First-principles data

Cs1 Cu1 F6 Zn1 in P312, no. 149 by DFT (r2SCAN) -> effective mass of holes in the a–b plane 37 m₀
Ac1 La1 Se4 Tl2 in P2/m, no. 10 by r2SCAN+rVV10 -> hole effective mass perpendicular to the ab plane 0.26 m₀, hole effective mass along b 0.46 m₀, m*h,a 0.47 m₀
O9 Ti3 Y2 in Pnma, no. 62 by DFT (r2SCAN) -> effective mass of holes in the c direction 1.3 m₀, m*h,a 14 m₀, hole effective mass along b 16 m₀
Er3 Li4 S8 Tm1 in R-3m, no. 166 by DFT (r2SCAN) -> effective mass of holes in the a–b plane 2.1 m₀, effective mass of holes in the c direction 0.45 m₀
Cl6 Pd1 Pt1 in C2/m, no. 12 by r2SCAN+rVV10 -> effective mass of holes at 2° to the c-axis 0.81 m₀, hole effective mass at 2° from the normal to the bc plane 1.3 m₀
Mn1 Rb1 Se2 Tl1 in C2/m, no. 12 by r2SCAN+rVV10 -> effective mass of holes at 5° to the c-axis 1.6 m₀, hole effective mass along b 2.9 m₀, hole effective mass at 5° from the normal to the bc plane 14 m₀
Tl2TcI2Br4 in C2/m by r2SCAN+rVV10 -> effective mass of holes at 20° to the a-axis 0.97 m₀, mh* (20° from c*) 1.2 m₀, hole effective mass along b 4.8 m₀
Cs2KLaF6 in P21/c by DFT (r2SCAN) -> hole effective mass along b 8.3 m₀, hole effective mass at 2° from the normal to the bc plane 8.5 m₀, effective mass of holes at 2° to the c-axis 8.8 m₀
As2 K4 Pd1 S8 in P-1, no. 2 by r2SCAN+rVV10 -> hole effective mass at 6° from the b axis 1.8 m₀, effective mass of holes at 17° to the c-axis 4.8 m₀, hole effective mass at 18° from the normal to the bc plane 12 m₀
Mg1 O6 Pr2 Pt1 in P21/c, no. 14 by DFT (r2SCAN) -> hole effective mass along b 2.0 m₀, hole effective mass at 17° from the normal to the bc plane 2.2 m₀, effective mass of holes at 17° to the c-axis 2.4 m₀
NaGdTe2 in R-3m by r2SCAN+rVV10 -> effective mass of holes in the a–b plane 0.48 m₀, effective mass of holes in the c direction 2.2 m₀
Cl6 K1 Mg1 Pd1 in C2, no. 5 by r2SCAN+rVV10 -> m*h,a 4.7 m₀, hole effective mass along b 17 m₀
Er1 K3 Pr2 Te6 in C2/m, no. 12 by r2SCAN+rVV10 -> m*h,a 0.40 m₀, hole effective mass along b 0.40 m₀, hole effective mass perpendicular to the ab plane 2.1 m₀
C7H9FO3 in P212121 by r2SCAN+rVV10 -> m*h,a 12 m₀
Br3 Ca2 Cl1 in C2/m, no. 12 by r2SCAN+rVV10 -> effective mass of holes at 20° to the c-axis 0.91 m₀, hole effective mass along b 2.6 m₀, hole effective mass at 20° from the normal to the bc plane 3.1 m₀
Cu2 Gd1 La3 O8 in P4mm, no. 99 by DFT (r2SCAN) -> effective mass of holes in the a–b plane 0.35 m₀
CaMg5(CO3)(PO4)3(OH) in P-1 by r2SCAN+rVV10 -> hole mass along an axis tilted 11° from [11−1] 12 m₀, hole effective mass at 26° from the normal to the bc plane 31 m₀
Ba1 S5 Sr4 in Immm, no. 71 by r2SCAN+rVV10 -> hole effective mass along b 0.61 m₀, effective mass of holes in the c direction 1.2 m₀, m*h,a 1.2 m₀
Ba1 Cu1 Te3 Y1 in Cmcm, no. 63 by r2SCAN+rVV10 -> m*h,a 0.27 m₀, effective mass of holes in the c direction 0.69 m₀, hole effective mass along b 0.84 m₀
Ge1 H2 Sr3 in Cmcm, no. 63 by r2SCAN+rVV10 -> m*h,a 0.53 m₀, hole effective mass along b 2.1 m₀, effective mass of holes in the c direction 3.7 m₀
I6 O1 Sr4 in P63mc, no. 186 by r2SCAN+rVV10 -> effective mass of holes in the a–b plane 2.0 m₀, effective mass of holes in the c direction 3.1 m₀
Ca1 Cd1 Cl6 Li2 in R3, no. 146 by DFT (r2SCAN) -> effective mass of holes in the a–b plane 5.3 m₀, effective mass of holes in the c direction 4.3 m₀
Fr1 I1 O8 P2 in C2/m, no. 12 by DFT (r2SCAN) -> hole effective mass along b 1.4 m₀, effective mass of holes at 8° to the a-axis 3.0 m₀, mh* (8° from c*) 8.8 m₀
Ge1 Rb1 S3 Tl2 in C2/m, no. 12 by r2SCAN+rVV10 -> mh* (5° from c*) 0.72 m₀, hole effective mass along b 3.1 m₀, effective mass of holes at 5° to the a-axis 6.4 m₀
La2 N5 V2 in P1, no. 1 by DFT (r2SCAN) -> hole mass along an axis tilted 21° from [10−1] 6.1 m₀, hole mass along an axis tilted 5° from [111] 12 m₀, hole mass along an axis tilted 25° from [1−11] 17 m₀
Cl3 Li2 Na1 in I4/mmm, no. 139 by DFT (r2SCAN) -> effective mass of holes in the a–b plane 2.3 m₀, effective mass of holes in the c direction 2.7 m₀
Rb2NpBr2Cl4 in I4/mmm by r2SCAN+rVV10 -> effective mass of holes in the a–b plane 28 m₀
Ba2 P2 S6 in P21/c, no. 14 by r2SCAN+rVV10 -> effective mass of holes at 11° to the c-axis 1.4 m₀, hole effective mass along b 2.7 m₀, hole effective mass at 11° from the normal to the bc plane 5.0 m₀
Mg2 O8 Sn3 in P63mc, no. 186 by DFT (r2SCAN) -> effective mass of holes in the a–b plane 11 m₀, effective mass of holes in the c direction 3.2 m₀
Ba5 F1 Sb3 in I4/mcm, no. 140 by r2SCAN+rVV10 -> effective mass of holes in the a–b plane 0.47 m₀, effective mass of holes in the c direction 2.5 m₀
Bi1 O4 P1 in I41/amd, no. 141 by DFT (r2SCAN) -> effective mass of holes in the a–b plane 1.4 m₀, effective mass of holes in the c direction 2.4 m₀
Cl1 Gd1 H1 I1 in P-3m1, no. 164 by r2SCAN+rVV10 -> effective mass of holes in the a–b plane 1.2 m₀, effective mass of holes in the c direction 16 m₀